Q: What does PET-OMat-S (machine-learned potential) give for LaIn2BiTe3S (Pm) (remark: doubtful: the cell and its end members may not have kept one structure)?
A: The mixing energy relative to LaIn2BiTe4 and LaIn2BiS4 in the P2/m structure is 26.22 meV/atom.